According to r²SCAN, Ga5InP6 (R3) has a ΔEf of -0.48 eV per atom.
According to r2SCAN+D3(BJ)-ATM, Hf3CN (R3m) has a ΔEf of -1.31 eV per atom.
At the r2SCAN+SOC level, Ti2WC3 (Cm) shows a ΔEf of -0.25 eV per atom.
According to GGA-PBEsol, perovskite RuYO3 (biaxially strained by +0.8% in the (010) plane) has a lowest ω_opt(Γ) (< 0 if imaginary) of 84.25 cm⁻¹.